According to DFT (r2SCAN), an O atom (bonded to 3 In and 1 Ga at 1.84 to 2.34 Å) in amorphous In-Ga-Zn-O (In:Ga:Zn = 2:2:1) (quenched, defect-free, sample ID 7) (remark: such values missed their lab check; a learned potential made the glass) has a NQCC C_Q for ¹⁷O of -2.38 MHz and an asymmetry parameter of the nuclear quadrupole interaction of 0.88.
According to DD-PBE0 on HSE06 geometries, a Ti_Hf center in baddeleyite-type HfO2 (charge +1, spin 1/2, about C1 symmetry, nucleus: O with 1 Ti at 2.07 Å and 2 Hf at 2.23 to 2.27 Å, with the most spin) has an a_iso(¹⁷O) of -45.9 MHz, an anisotropic ¹⁷O hyperfine coupling constant b (A∥ = a + 2b) of -120 MHz, a nuclear quadrupole coupling constant of ¹⁷O of -13.5 MHz and a spin density integrated over the atom's Voronoi cell of 0.807 electrons.
At the DFT (r2SCAN) level, an O atom (bonded to 2 In, 1 Ga and 1 Zn; 3.01 Å from the defect) at an O vacancy (charge 0; the missing O was bonded to 2 In and 1 Ga; nearest metals In at 1.7 Å, In at 2.1 Å, Ga at 2.4 Å, Ga at 3.1 Å and Ga at 3.4 Å) in a-InGaZnO4 (cooling rate 270 K/ps) (remark: such values missed their lab check; a learned potential made the glass; the structure isn't a minimum in HSE06) shows a NQCC C_Q for ¹⁷O of -1.44 MHz and an asymmetry parameter of the nuclear quadrupole interaction of 0.81.
At the transition-state theory on r2SCAN+rVV10 level, the reaction Si-CH3 + H2S → Si-SH + CH4 of one molecule with one Si-CH3 bond in Si27C18O45H54 model of organosilicate glass (SiCOH) with a methyl-to-silicon ratio of 2:3 (a single 1.84 Å bond, picked for its low product energy, between the attacked Si (bound to 3 O, 1 C) and the leaving C (bound to 3 H, 1 Si, angles to the bond 110°, 111°, 111°)) (remark: not checked against measurements; the glass is a bond-switching model; no tunnelling or back reaction) shows a log10 prefactor (s⁻¹, incl. ZPE term, 25 °C) of 11.3, a log10 of the first-order rate constant in s⁻¹ at 400 °C for a molecule adjacent to the bond of -10.4, a decadic logarithm of the rate in s⁻¹, normalised per bond, with the dissolved molecules in equilibrium with 1 bar of gas at 400 °C of -14.1, a log10 prefactor (s⁻¹, incl. ZPE term, 400 °C) of 10.9, a log10 of the first-order rate constant in s⁻¹ at 900 °C for a molecule adjacent to the bond of -1.5 and a decadic logarithm of the rate in s⁻¹, normalised per bond, with the dissolved molecules in equilibrium with 1 bar of gas at 900 °C of -5.8.
According to ωB97X-D3(BJ), gaseous MoI5 (name: molybdenum pentaiodide) has a zero-point energy of 0.105 eV, a lowest harmonic frequency of 17 cm^-1 and a highest harmonic vibrational frequency of 311 cm^-1.
At the DFT (r2SCAN) level, a threefold-coordinated Ga atom with one dangling bond and three N neighbours, near the interface between Al2O3 and Al0.25Ga0.75N(0001) (0.9 Å into the Al0.25Ga0.75N from interface 1, the Ga face, (0001), of Al0.25Ga0.75N against Al2O3, total charge 0, reaction: Ga• + HCl → Ga-Cl + H) (remark: one path at one site in one model; the released atom ends up bonded, not free; not checked against measurements) shows a forward reaction barrier of 0.05 eV, a reverse reaction barrier of 0.62 eV and a reaction energy, ΔE of -0.57 eV.
According to PBE0-D3(BJ)/SMD//B3LYP-D4, the aqueous cleavage of the Sc-O bond of ScF2(H2O)-OSc(OH)2(H2O) (a cluster model of Sc2O3) by HF with H3O⁺ (3 further explicit waters, etchant at 1 mol/L, its parts already together, a path on which the metal first binds the new group) (remark: this method missed its lab check; the change with temperature is unreliable; the metal has fewer neighbors than in many solids, so may react far more easily than its film; the metal may hold too few waters; ωB97M-V's barriers on metals are below measured ones; forms with a further bridge, which can be much lower, were left out) has a decadic logarithm of the Eyring–Polanyi rate per bond in s⁻¹ at 80 °C with the pre-formed etchant complex at 1 mol dm⁻³ of 7.0.
At the scalar-relativistic r2SCAN level, an isolated pair of neutral Rb and Y atoms (lowest electronic state found, relative to the separate atoms) (remark: not checked against measurements) shows an interaction energy at a separation of 2.2 Å of 3.104 eV, an interaction energy at a separation of 2.4 Å of 1.521 eV, an interaction energy at a separation of 2.6 Å of 0.675 eV, an interaction energy at a separation of 2.8 Å of 0.191 eV, an interaction energy at a separation of 3 Å of -0.089 eV and an interaction energy at a separation of 3.25 Å of -0.258 eV.